Simulation summary

Within r2SCAN ΔSCF on r2SCAN+rVV10 geometries, a surface Rh atom (bonded to 9 Rh, and to Cl of the adsorbate; 0.1 Å above the adsorbate-free surface's top heavy atom) beside intact adsorbed HfCl4 on bare Rh(111) (coverage 1.01 per nm²) (remark: its lab check passed, but had no case like this) is found to have a BE(Rh 3d5/2) relative to the Fermi edge with single-line experimental calibration of 307.01 eV, a Rh 3d5/2 BE shift from the substrate signal of -0.21 eV, an initial-state part of BE(Rh 3d5/2) − BE(substrate Rh 3d5/2) of -0.31 eV and a core-hole screening contribution to the Rh 3d5/2 BE shift relative to the substrate signal of 0.10 eV.